Computed values

interstitially incorporated Al in amorphous TiN, geometry-optimized from the largest cavities, site average / r2SCAN meta-GGA (remark: this method missed its lab check; a learned potential made the glass; the glass settled further at some sites; other atoms move most in some hops; some hops don't start from their lowest state; single hops understate the barrier to diffusion) / lowest single-hop migration barrier 1.62 eV / insertion energy at the transition state of the easiest hop, with respect to bulk Al 2.13 eV
interstitially incorporated Si in amorphous WN, geometry-optimized from the largest cavities, site average / r2SCAN meta-GGA (remark: this method missed its lab check; a learned potential made the glass; single hops understate the barrier to diffusion) / lowest single-hop migration barrier 1.78 eV / insertion energy at the transition state of the easiest hop, with respect to bulk Si 1.70 eV
interstitially incorporated Na in amorphous Ta$_{50}$Si$_{20}$N$_{30}$, geometry-optimized from the largest cavities, site average / r2SCAN meta-GGA (remark: this method missed its lab check; a learned potential made the glass; some hops don't start from their lowest state; single hops understate the barrier to diffusion) / lowest single-hop migration barrier 1.91 eV / insertion energy at the transition state of the easiest hop, with respect to bulk Na 2.94 eV
interstitially incorporated Ta in amorphous Ta$_{4}$N, geometry-optimized from the largest cavities, site average / PBEsol on r²SCAN geometries (remark: the same calculation in r2SCAN missed its lab check; a learned potential made the glass; other atoms move most in some hops; single hops understate the barrier to diffusion) / lowest single-hop migration barrier 2.31 eV / insertion energy at the transition state of the easiest hop, with respect to bulk Ta 2.45 eV
an extra Ru atom in amorphous Pd80Si20, relaxed from the largest voids, mean over sites / RPBE on r²SCAN geometries (remark: the same calculation in r2SCAN missed its lab check; a learned potential made the glass; other atoms move most in some hops; the electronic state varies in some hops; single hops understate the barrier to diffusion) / lowest single-hop migration barrier 0.93 eV
an extra Re atom in amorphous Ta36Si14N50, relaxed from the largest voids, mean over sites / PBEsol on r²SCAN geometries (remark: the same calculation in r2SCAN missed its lab check; a learned potential made the glass; the electronic state varies in some hops; the glass settled further at some sites; single hops understate the barrier to diffusion) / lowest single-hop migration barrier 1.56 eV / insertion energy at the transition state of the easiest hop, with respect to bulk Re 2.24 eV
interstitially incorporated Ga in amorphous TaN, geometry-optimized from the largest cavities, site average / RPBE on r²SCAN geometries (remark: the same calculation in r2SCAN missed its lab check; a learned potential made the glass; the glass settled further at some sites; single hops understate the barrier to diffusion) / lowest single-hop migration barrier 1.54 eV / insertion energy at the transition state of the easiest hop, with respect to bulk Ga 2.95 eV
interstitially incorporated Ti in amorphous Ti$_{42}$C$_{17}$N$_{41}$, geometry-optimized from the largest cavities, site average / PBEsol on r²SCAN geometries (remark: the same calculation in r2SCAN missed its lab check; a learned potential made the glass; single hops understate the barrier to diffusion) / lowest single-hop migration barrier 1.45 eV / insertion energy at the transition state of the easiest hop, with respect to bulk Ti -1.07 eV
an extra Ir atom in amorphous Pd80Si20, relaxed from the largest voids, mean over sites / r2SCAN meta-GGA (remark: this method missed its lab check; a learned potential made the glass; some hops end in hardly any well; single hops understate the barrier to diffusion) / lowest single-hop migration barrier 1.08 eV
interstitially incorporated Ru in amorphous Ni$_{50}$Zr$_{50}$, geometry-optimized from the largest cavities, site average / r2SCAN meta-GGA (remark: this method missed its lab check; a learned potential made the glass; other atoms move most in some hops; some hops don't start from their lowest state; single hops understate the barrier to diffusion) / lowest single-hop migration barrier 0.86 eV
interstitially incorporated B in amorphous Ta$_{2}$N, geometry-optimized from the largest cavities, site average / RPBE on r²SCAN geometries (remark: the same calculation in r2SCAN missed its lab check; a learned potential made the glass; some hops end in hardly any well; the glass settled further at some sites; single hops understate the barrier to diffusion) / lowest single-hop migration barrier 1.14 eV / insertion energy at the transition state of the easiest hop, with respect to bulk B 0.70 eV
interstitially incorporated Ir in amorphous Pd$_{78}$Cu$_{6}$Si$_{16}$, geometry-optimized from the largest cavities, site average / PBEsol on r²SCAN geometries (remark: the same calculation in r2SCAN missed its lab check; a learned potential made the glass; single hops understate the barrier to diffusion) / lowest single-hop migration barrier 1.05 eV